Simulation summary

At the harmonic transition-state theory on r²SCAN+rVV10//rev-vdW-DF2 level, the surface reaction MoO₂(C₂H₅)F* + H* ⟶ MoO₂F* + C₂H₆* on the Mo(110) slab (remark: the same calculation in rev-vdW-DF2 missed its lab check on barriers; the saddle is only one stage's, and another may be higher; DFT didn't follow the whole path) shows a log10(k_f/s⁻¹) at 200 °C, per site at unit coverages of 4.7, a log10(k_f/s⁻¹) at 300 °C, per site at unit coverages of 6.3, a log10(k_f/s⁻¹) at 400 °C, per site at unit coverages of 7.4 and a log10 of the reverse reaction rate per site in s⁻¹ at unit coverages and 300 °C of 8.0.
According to harmonic transition-state theory on RPBE//rev-vdW-DF2, CH₃CH₂CH₂CH* dissociation to CH₃CH₂CH₂C* + H* at the (10-15) surface of ruthenium has a log10 of the forward rate constant in s⁻¹ at 200 °C of 13.0, a log10 of the forward rate constant in s⁻¹ at 300 °C of 13.1, a log10 of the forward rate constant in s⁻¹ at 400 °C of 13.1 and a log10 of the reverse reaction rate per site in s⁻¹ at unit coverages and 300 °C of 8.0.
At the harmonic transition-state theory on rev-vdW-DF2 level, CH₃CH(CH₂)OH* dissociation to CH₃CH(CH)OH* + H* at the (111) surface of rhodium (remark: this method missed its lab check on barriers) shows a log10 of the forward rate constant in s⁻¹ at 200 °C of 10.2, a log10 of the forward rate constant in s⁻¹ at 300 °C of 10.6, a log10 of the forward rate constant in s⁻¹ at 400 °C of 11.0 and a log10 of the reverse reaction rate per site in s⁻¹ at unit coverages and 300 °C of 7.9.